Computed values

zincblende SiGe, vacant silicon site adjacent to an interstitial hydrogen atom (Va_Si–H_i), ordered alloy, q = 0, point group Cs / HSE06 at r2SCAN's lattice / defect bond length d_H-Ge from a single-k-point calculation in the 64-site supercell: 1.541 Å